Formula & Space group & Case & Theory & Shortest Ti–Al separation, defect charge +1 [Å] \\
\hline
ordered AlSb$_{0.75}$As$_{0.25}$ & P$\bar{4}$3m & interstitial titanium atom, alloy with ordered site occupancies & r²SCAN+rVV10 & 2.79 \\